r2SCAN predicts that Ta substituting for Al at the Σ3 (112)[11̄0] symmetric tilt grain boundary in IrAl with the CsCl structure (Al-site substitution at the site of greatest compression, GB area per solute 0.88 nm²) (remark: not checked against measurements) has a segregation energy from a substitutional site in bulk IrAl (negative if bound) of -0.53 eV.

r2SCAN predicts that vacancy-mediated migration of palladium in Ru₂Al₃ (#139) (substituting for Ru, as a complex with a vacant Ru site) has a Bader charge of Pd (in the lowest state) of -2.27 e, a magnetic moment of Pd (in the lowest state) of 0 μB, a relaxation volume (in the lowest state) of 0.0 Å³, a shortest Pd-Al distance (in the lowest state) of 2.54 Å and a shortest Pd-Ru distance (in the lowest state) of 2.95 Å.

r2SCAN ΔSCF on r2SCAN+rVV10 geometries gives a Cl atom (bonded to Hf; one of 4 alike) of intact adsorbed HfCl4 on Si₀.₅Ge₀.₅(100) passivated with OH on the Si end and H on the Ge end of every dimer, switching sides from one dimer to the next in the row (at a coverage of 0.82/nm²) (remark: its lab check passed, but had no case like this; one random arrangement of the alloy) a core-level Cl 2p3/2 binding energy (from the vacuum level of the adsorbate-free surface, calibrated to one measured line) of 204.09 eV.

BEEF-vdW on rescaled rev-vdW-DF2 geometries gives nitrogen in-diffusion at Cu(100) (3 N adatoms per cell (5.1 per nm²), the least tightly bound one going from its lowest-energy adsorbed state to its lowest-energy absorbed state up to 2.15 Å deep, the rest staying on the surface) (remark: not checked against measurements; metastable, as a structure with two adatoms bonded lies lower) an overall barrier (without zero-point energy) of 1.31 eV.

harmonic transition-state theory on r2SCAN+rVV10//rev-vdW-DF2 gives the reaction CuI* → Cu* + I* on Al/Cu-terminated θ-CuAl2(101) (remark: the same calculation in rev-vdW-DF2 missed its lab check on barriers) a log10 of the forward rate constant in s⁻¹ (200 °C) of 11.6, a log10 of the forward rate constant in s⁻¹ (300 °C) of 11.7, a log10 of the forward rate constant in s⁻¹ (400 °C) of 11.7, a log10 of the backward rate constant in s⁻¹ (300 °C, per site at unit coverages) of 10.9 and a log10 of the reaction probability per collision from the gas (300 °C) of 0.0.

LDA gives Ba+W co-substituted HfO₂ with the tetragonal P42/nmc structure (cation-site fractions: 3.12% Ba, 3.12% W) (0 GPa, Hf₃₀BaWO₆₄ quasirandom supercell, single configuration) (remark: the same calculation in r2SCAN+rVV10 missed its lab check; the tetragonal cell is distorted, and is tetragonal only on average) a mean static permittivity (at fixed strain) of 36.4, a lowest principal static permittivity (at fixed strain) of 23.9, a middle principal static permittivity (at fixed strain) of 32.9 and a highest principal static permittivity (at fixed strain) of 52.4.

RPBE ΔSCF on r2SCAN+rVV10 geometries gives a C atom (in CO2; bonded to 2 O, and to N of the surface) of reacted CO2 (turned into CHNO2 (with NH from the slab, on Ti)) on TiN(111), with a full layer of NH in the places of the next N (coverage 1.08 per nm²) (remark: its lab check passed, but had no case like this; an idealized termination; other products may be lower) a core-level C 1s binding energy (from the Fermi level, calibrated to one measured line) of 287.68 eV.

RPBE//rev-vdW-DF2 predicts that the surface reaction C₆H₆(ads) → cyclo[CCHCHCHCHCH](ads) + H(ads) on Rh(100) has an activation barrier from the adsorbed reactant of 1.45 eV and an energy of the transition state relative to the gas-phase reactant of 0.25 eV.

r2SCAN ΔSCF on r2SCAN+rVV10 geometries predicts that a Cl atom (bonded to Mo, and to Pt of the surface; Cl-Mo 2.37 Å, Cl-surface Pt 2.53 Å) of intact adsorbed MoO2Cl2 on pristine platinum (111) substrate (at a coverage of 0.94/nm²) (remark: not checked against measurements; partly dissociated, with a bond stretched by over 18%) has a core-level Cl 2p3/2 binding-energy shift (relative to Cl bonded to Mo in gaseous MoO2Cl2, after adding the adsorbate-free surface's work function) of -2.61 eV, an initial-state part of the Cl 2p3/2 shift (relative to Cl bonded to Mo in gaseous MoO2Cl2, after adding the adsorbate-free surface's work function) of 0.27 eV and a final-state (screening) part of the Cl 2p3/2 shift (relative to Cl bonded to Mo in gaseous MoO2Cl2, after adding the adsorbate-free surface's work function) of -2.88 eV.

LAK on r2SCAN geometries gives an O atom (bonded to 2 In and 2 Zn; 2.79 Å from the defect) at interstitial H (charge -1; as H on metal; nearest metals Zn at 1.6 Å, Zn at 1.8 Å, Zn at 3.0 Å, Zn at 3.6 Å and Ga at 3.7 Å) in amorphous In-Ga-Zn-O (In:Ga:Zn = 3:1:2) (remark: such values missed their lab check; a learned potential made the glass; usually not the lowest form at this charge; includes a lasting rearrangement of the glass; the sign means little, as η is near 1) a quadrupole coupling C_Q of ¹⁷O of -1.31 MHz.

PBEsol gives a single Co adatom on the Ru_0.75Cr_0.25 top layer of Ru(0001) (remark: the added element's arrangement is assumed) a distance to the nearest Cr atom (at its lowest site) of 2.16 Å, a height above the clean surface's outermost atom (at its lowest site) of 1.56 Å, a Bader charge (at its lowest site) of -0.04 e and a magnitude of its Hirshfeld spin moment (at its lowest site) of 1.51 μB.

LAK on r2SCAN geometries predicts that an In atom (bonded to 6 O at 2.10 to 2.34 Å) in amorphous In-Ga-Zn-O (In:Ga:Zn = 3:1:1) (non-defective cell, melt-quench realization 6) (remark: such values missed their lab check, which had only other elements; a learned potential made the glass) has a quadrupole coupling C_Q of ¹¹⁵In of 173 MHz.